Calculated properties

The band of the Si-O stretch of O bonded to Ga and Si (mixed with the Ga-O stretch of O bonded to Ga and Si; one mode per cell) at the reacting site before the step Ga-O-H* + HfCl4 → Ga-O-HfCl3* + HCl (earlier: GaMe3 binds at O-H and loses Me as CH4, then H2O replaces the grafted group's Me with OH, releasing CH4 (twice)) on α-cristobalite SiO2(101) with 4.9 single silanols per nm² (1.6 nm² cell) was studied in rev-vdW-DF2 (remark: not checked against measurements), where its integrated IR absorption intensity per cell, polarised along the surface normal equals 160 km/mol.

Within r2SCAN meta-GGA, amorphous TiB$_2$ with one added Mo atom (inserted into the largest voids, then relaxed, average over sites) (remark: this method missed its lab check; a learned potential made the glass; the glass settled further at some sites; an estimate, as the glass settled further at some sites; single hops understate the barrier to diffusion) is found to have a dissolution energy at the saddle point of the lowest-barrier hop, relative to bulk Mo of 1.93 eV.

In_4 cluster on the hydroxylated ($\bar{1}$11) surface of monoclinic HfO$_2$ with 2.3 nm⁻² terminal OH and 2.3 nm⁻² bridging OH (most stable structure located, not reacted with the substrate) was studied in GGA-PBEsol (remark: the same calculation in r2SCAN+rVV10 missed its lab check), where its energy per atom to break the cluster up completely into isolated adatoms on the surface equals 0.41 eV, its adatom detachment energy (one atom, final state an isolated adatom) equals 0.70 eV, its cluster binding energy per atom with respect to atoms in vacuum (> 0 if bound) equals 1.82 eV and its reaction energy for dissociation into adsorbed fragments of 2 and 2 atoms equals 0.66 eV.

A surface O atom (bonded to 4 Mg, and to Zr of the adsorbate; 0.4 Å above the adsorbate-free surface's top heavy atom) beside intact adsorbed Zr(NMe2)4 on bare MgO(100) (coverage 0.71 per nm²) was studied in r²SCAN ΔSCF on r²SCAN+rVV10 geometries (remark: its lab check passed, but had no case like this), where its BE(O 1s) relative to E$_{vac}$ of the surface prior to adsorption (single-line experimental calibration) equals 534.00 eV, its binding energy offset of the oxygen 1s photoemission peak from the substrate's own peak equals 0.13 eV, its initial-state contribution to the O 1s core-level shift relative to the substrate peak equals 0.75 eV and its final-state relaxation term in BE(O 1s) − BE(substrate O 1s) equals -0.62 eV.

Within r²SCAN on HSE06 geometries, a complex of substitutional Mg on the Al site and substitutional Si on the Al site (MgAl–SiAl) in 2H-AlN (charge +1, spin 1/2, about C1 symmetry, nucleus: Mg with 4 N at 1.98 to 2.24 Å, part of the defect, 2.24 Å from the atom with the most spin) is found to have a C$_Q$(²⁵Mg) of 19.7 MHz and a net unpaired spin inside the atomic Voronoi polyhedron of 0.020 electrons.

the silyl-transfer reaction VCl$_4$ + SiH$_2$Cl$_2$ → V(SiHCl$_2$)Cl$_3$ + HCl in the gas phase was studied in transition-state theory with Eckart tunneling on PBE0-D3(BJ)//ωB97X-D3(BJ) (remark: not checked against measurements; spin-contaminated), where its log10 rate constant (cm3 molecule-1 s-1, 100 °C, high-P limit) equals -33.8, its log10 rate constant (cm3 molecule-1 s-1, 200 °C, high-P limit) equals -29.7, its log10 rate constant (cm3 molecule-1 s-1, 300 °C, high-P limit) equals -26.9 and its log10 rate constant (cm3 molecule-1 s-1, 400 °C, high-P limit) equals -24.9.

The reaction O(g) → O(surface) on O-covered Ir(100) at a coverage of 10.2 O atoms/nm², starting from the clean surface (1.18 nm² slab cell) was studied in rev-vdW-DF2//r²SCAN+rVV10 (remark: r2SCAN+rVV10 missed its lab check; a rebuilt layer, which a real surface needn't reach), where its mean energy change of the reaction on going from zero to this coverage equals -4.90 eV.

An O atom (bonded to 1 Ga and 2 Zn at 1.81 to 1.94 Å) in amorphous In-Ga-Zn oxide (In:Ga:Zn = 3:1:1) (defect-free, quenched sample 5) was studied in r2SCAN meta-GGA (remark: such values missed their lab check; a learned potential made the glass), where its electric quadrupole coupling constant C_Q of the O-17 nucleus equals 4.78 MHz and its quadrupolar asymmetry parameter η$_Q$ equals 0.34.

Within optB88-vdW//rev-vdW-DF2, the decomposition of SiFI3* into SiFI2* and I* over Ni/Si-terminated NiSi(010) (lattice constants ordered b < a < c) (remark: the same calculation in rev-vdW-DF2 missed its lab check; it probably has a faster way to split; no saddle, as the path falls straight to the products; a reactant or product has no intact minimum) is found to have a highest energy on the proposed pathway, relative to the vapour-phase reactant of -1.35 eV.

Within RPBE//r²SCAN+rVV10, initially bare diamond(100), with symmetric dimers (2×1), after adsorbing 4.0 HCl per nm² (1.01 nm² slab cell) (remark: r2SCAN+rVV10 missed its lab check on level shifts; r2SCAN+rVV10's magnetism here may be an artefact) is found to have a shift of the vacuum level from the unmodified surface, relative to the potential deep in the slab of -0.34 eV.

Within r2SCAN meta-GGA, substitutional N on the O site (NO) in cubic Y$_2$O$_3$ (Ia$\bar{3}$, cubic) (charge +4, C1 symmetry, local vibrational mode: the 3rd highest of 3, mostly of atoms other than the defect's N) (remark: its lab check passed, but had no case like this) is found to have a vibrational frequency in the harmonic approximation of 693 cm-1 and a harmonic frequency ω with nitrogen-15 substituted for the defect's nitrogen-14 atom of 692 cm-1.

Cleavage through a sheet of Ru on Cu sites in the (111) plane of Cu (Fm$\bar{3}$m, cubic) (9.04 Ru atoms/nm² (1 per 2 primitive surface cells), charge-neutral supercell, cleaved between atomic layers 2.06 Å apart, Ru on the relaxed cleavage surface) was studied in r2SCAN meta-GGA, where its work function (of the face with Ru) equals 5.21 eV.

Within r²SCAN+rVV10, the reaction Al-N + HCl → Al-Cl + H-N of one molecule with one Al-N bond in a-Al$_3$O$_3$N (at one 1.97 Å bond picked for a low transition state and for a low product, with the attacked Al bonded to 2 O and 2 N, and the leaving N to 4 Al at angles of 106°, 113° and 117° to the bond, in the product) (remark: a learned potential made the glass; other bonds change too; the molecule falls apart with no barrier) is found to have a net atomic charge on the attacked Al (Bader) of 2.47 e, a q$_{Bader}$(leaving N) of -2.04 e, a net atomic charge of the molecule's Cl from Bader analysis of -0.85 e and a transferred-H Bader charge of 0.42 e.

a single silver solute atom on a substitutional site 0.7 Å below the (111) surface of molybdenum was studied in BEEF-vdW on rescaled rev-vdW-DF2 geometries (remark: the same calculation in rev-vdW-DF2 missed its lab check on pure metals), where its E$_{sub}$ (Ag replacing Mo, solid Ag and Mo as references) equals 1.02 eV and its segregation energy E$_{seg}$ with respect to the same type of site at a depth of 5.2 Å (negative if this site is favoured) equals -1.30 eV.

SiCl$_3$F adsorbate on the Si-terminated (021) surface of ZrSi$_2$ (axis setting c < a < b) was studied in r²SCAN+rVV10//rev-vdW-DF2 (remark: the same calculation in rev-vdW-DF2 missed its lab check), where its adsorption energy E$_{ads}$ (negative = bound) equals -0.37 eV and its formation energy referenced to gas-phase HF, SiH$_4$, HCl and H$_2$ equals -4.23 eV.

near-interface oxygen vacancy in a-ZrO$_2$/a-SiO$_2$ (site with 1 Si and 2 Zr neighbors in amorphous ZrO$_2$, 0.6 Å away from interface 2, electron chemical potential at the a-ZrO$_2$ VBM, with respect to O$_2$ molecules) was studied in r2SCAN meta-GGA (remark: one site in one model; includes a wider rearrangement of the stack; not converged with the cell's size; not checked against measurements), where its defect formation energy in charge state -1 equals 10.27 eV.

A surface Si atom (bonded to 4 Si; 1.9 Å below the adsorbate-free surface's top heavy atom; one of 2 alike) beside reacted InMe3 (split into CH3In (on Si) and 2 × CH3 (on Si)) on unpassivated Si(111) surface in the 2×2 adatom–rest-atom structure (0.65 nm⁻² coverage) was studied in r²SCAN+rVV10 (remark: the real surface's full reconstruction is left out; other products may be lower), where its min. Si-Si bond distance equals 2.35 Å and its largest bonded Si–Si distance equals 2.40 Å.

the dissociation AlH$_2$(Me-amd)* → AlH$_2$* + Me-amd* on the Al/Rh-terminated RhAl(110) surface (Me-amd: N,N'-dimethylacetamidinate) was studied in harmonic transition-state theory on RPBE//rev-vdW-DF2 (remark: only an estimate, as no saddle converged; further bonds break past the saddle), where its log10 of the reaction probability per incident gas molecule at 300 °C equals -1.6.

Within r2SCAN meta-GGA, an O atom (bonded to 1 Ga and 2 Zn; 2.90 Å from the defect) at an O vacancy with one H 3.6 Å away (charge -1; as H on metal; the missing O was bonded to 2 In and 2 Zn; the metals nearest to the vacant site are In at 1.8 Å, In at 2.1 Å, Zn at 2.3 Å, Zn at 2.4 Å and In at 3.5 Å) in amorphous In-Ga-Zn oxide (In:Ga:Zn = 1:1:4) (remark: not checked against measurements; a learned potential made the glass; it may ionize in a larger cell; metals trap two of the electrons, and in HSE06 such forms are almost never as stable as charge +1; without the cell's charged background, about 0.2 eV higher per unit of positive charge; with the core hole its sign may differ) is found to have an initial-state ΔBE(O 1s) vs. the O mean in the defect-free film of -0.48 eV and a ΔE$_B$(O 1s, initial state) with respect to the same site in the defect-free cell of 0.19 eV.

Within r²SCAN on r²SCAN+rVV10 geometries, reacted Ta(NtBu)(NEt2)3 (turned into C16H41N4Ta (with H2 from the slab, on O)) on am-Al$_2$O$_3$ with a surface OH concentration of 7.2 per nm² (0.45 nm⁻² coverage) (remark: one small patch, and a learned potential made the glass; the surface is metastable, as it has a lower form; other products may be lower) is found to have a ΔE$_{vac}$ relative to the adsorbate-free surface of -0.51 eV.

Within r²SCAN+rVV10, MoO$_2$Cl$_2$ adsorbed on bare tetragonal SrTiO$_3$(001) with SrO termination (molecular adsorbate, areal density 0.83 nm⁻²) (remark: the real surface's reconstruction is left out) is found to have a distortion energy of the surface on adsorption of 1.46 eV, an adsorbate deformation energy of 4.04 eV, an interaction energy (E$_{int}$) of the distorted fragments, adsorbate and surface of -9.37 eV, a nonlocal dispersion component of E$_{ads}$ of -0.36 eV, a zero-point energy change upon adsorption (ΔZPE) of 0.03 eV and a highest-frequency harmonic mode of the adsorbate of 929 cm-1.

Within HSE06 on r²SCAN geometries, an O atom (bonded to 1 In, 1 Ga and 1 Zn; 2.49 Å from the defect) at an O vacancy with one H 2.1 Å away (charge -1; as H on metal; the missing O was bonded to 2 In and 1 Ga; the metals nearest to the vacant site are Ga at 1.5 Å, In at 1.7 Å, In at 2.3 Å, Ga at 3.8 Å and In at 3.9 Å) in amorphous In-Ga-Zn oxide (In:Ga:Zn = 2:1:1) (remark: such values missed their lab check; a learned potential made the glass; metals trap two of the electrons, and in HSE06 such forms are almost never as stable as charge +1) is found to have an electric quadrupole coupling constant C_Q of the O-17 nucleus of 6.13 MHz.

A free-standing 0.59 nm diameter [110] nanowire of TaN (Fm$\bar{3}$m, cubic) (8 atoms per unit cell, composition Ta$_4$N$_4$) was studied in r2SCAN meta-GGA (remark: this method missed its lab check on elements' work functions; magnetic here, unlike the bulk, perhaps spuriously), where its WF equals 3.92 eV.

oxygen interstitial near the interface between orthorhombic Hf$_{0.5}$Zr$_{0.5}$O$_2$(100) and amorphous SiO$_2$ (1.2 Å into amorphous SiO$_2$ from interface 1, bonded to 1 O + 1 Si at charge +2 and to 1 Hf + 1 Si at charge -2) was studied in HISS (remark: one site in one model; not converged with the cell's size; the same calculation in HSE06 missed its lab check), where its trap energy above the o-Hf$_{0.5}$Zr$_{0.5}$O$_2$ valence band maximum, 0/-2 transition equals 2.94 eV.

Within HSE06 ΔSCF on r²SCAN geometries, a Zn atom (with a share of the trapped electrons; neighbours O at 1.96 and 1.98 Å; nearest metal Zn at 2.53 Å; 1.5 Å from the defect) at an O vacancy (charge 0; the missing O was bonded to 4 Zn; nearest metals Zn at 1.2 Å, Zn at 1.5 Å, Zn at 2.6 Å, Zn at 3.0 Å and Zn at 3.0 Å) in a-In-Zn-O (cation ratio In:Zn = 1:3) (remark: not checked against measurements; a learned potential made the glass; it may ionize in a larger cell; includes a lasting rearrangement of the glass) is found to have a XPS chemical shift ΔE$_b$ of the Zn 2p level relative to its mean in the defect-free film of 0.02 eV.

Within r²SCAN with a full core hole, an O atom (neighbours Ga at 1.83 Å (which has 4 O), In at 2.07 Å (6 O), In at 2.19 Å (5 O)) in amorphous In-Ga-Zn oxide (In:Ga:Zn = 2:3:1) (defect-free, quenched sample 6, 1 eV broadening, energy scale calibrated to ZnO's measured peak) (remark: such values missed their lab check; a learned potential made the glass) is found to have an onset energy of the oxygen K-edge NEXAFS spectrum at the 0.25 Mb level of 531.74 eV, a centroid energy of the O K-edge absorption spectrum between 528 and 548 eV of 538.63 eV, a position of the 1st of 5 absorption peaks at the O K edge of 533.5 eV, an E$_{peak}$ (O K-edge XAS, 2nd of 5 peaks) of 534.8 eV, an O K-edge absorption peak energy (3rd of 5 peaks) of 538.7 eV and an O K-edge NEXAFS peak position (4th of 5) of 541.5 eV.

Within rev-vdW-DF2, the band of the bend of OH bonded to Ga and In (the higher in wavenumber of 2 such; one mode per cell) at the reacting site before the step O-SiH3* + H2O → O-SiH2(OH)* + H2 (earlier: SiH3(NiPr2) binds at O-H and loses NiPr2 as HNiPr2) on amorphous InGaZnO$_4$ surface model (OH coverage = 6.9 nm⁻²) (1.2 nm² per periodic cell) (remark: such values missed their lab check in r2SCAN+rVV10; one small patch, and a learned potential made the glass) is found to have a vibrational frequency in the harmonic approximation of 1047 cm-1.

Pca2₁ HfO$_2$ with 6.25% Y on cation sites, compensated by vacancies on 1.56% of O sites (polar-phase (001) in-plane lattice, ε$_∥$ = -1%, this phase in its lowest-energy epitaxial orientation, single quasirandom Hf$_{30}$Y$_2$O$_{63}$ supercell) was studied in HSE06 on r²SCAN+rVV10 geometries (remark: not checked against measurements), where its highest occupied level relative to that of the polar Pca2_1 film, aligned at the anions equals 0.00 eV and its conduction band edge relative to that of the polar Pca21 film, with levels aligned at the anions equals 0.00 eV.

The band of the C-H stretch of CH2 bonded to three Ru (the lower in wavenumber of 2 such; one mode per cell) at the reacting site after the step Me* → CH2* + H* (earlier: Me is adsorbed alone) on adsorbate-free Ru(0001) (1.0 nm² per periodic cell) was studied in r²SCAN+rVV10 (remark: the product may have lower forms), where its d$_{avg}$ of the bonds involved in the stretching mode equals 1.213 Å and its longitudinal interatomic force constant (Cartesian IFC) of the bond equals 10.0 eV/Å².

Within PBEsol on HSE06 geometries, a complex of substitutional Ge on the Ga site and substitutional Mn on the Ga site (GeGa–MnGa) in hexagonal GaN (charge 0, spin 5/2, about C1 symmetry, nucleus: Mn with 4 N at 2.06 to 2.11 Å, part of the defect and with the most spin) (remark: transition-metal guests' couplings missed their lab check; the orbital term is left out, and may be large) is found to have an isotropic ⁵⁵Mn HFC a$_{iso}$ of -84.7 MHz and a uniaxial hyperfine parameter b of manganese-55 (defined by A∥ = a + 2b) of -0.80 MHz.

Within r²SCAN with a full core hole, an O atom (neighbours Zn at 2.03 Å (which has 4 O), In at 2.15 Å (6 O), In at 2.15 Å (6 O), In at 2.39 Å (6 O)) in a-In-Zn-O (cation ratio In:Zn = 5:1) (quenched sample no. 4, free of defects, convolved with a 1 eV broadening function, energies calibrated on the observed peak of ZnO) (remark: not checked against measurements; a learned potential made the glass) is found to have an O K-edge absorption cross section at the 1st of 3 peaks of 0.93 Mb, an O K-edge XANES peak height (absolute cross section, 2nd of 3 peaks) of 0.91 Mb and an O K-edge absorption cross section at the 3rd of 3 peaks of 0.70 Mb.

Within TASK, a Si vacancy near the interface of HfO$_2$/SiO$_2$ on Si$_{0.75}$Ge$_{0.25}$(001) pseudomorphically strained to Si (Si$_{0.75}$Ge$_{0.25}$ side of interface 4 (lower (001) face, against SiO$_2$), 4.5 Å deep, coordinated by 1 Ge + 3 Si) (remark: one site in one model; includes a wider rearrangement of the stack; not converged with the cell's size; the same calculation in HSE06 missed its lab check) is found to have a (0/-1) charge transition level above the VBM of Si$_{0.75}$Ge$_{0.25}$ of 0.22 eV and a (-1/-2) charge transition level above the VBM of Si$_{0.75}$Ge$_{0.25}$ of 0.71 eV.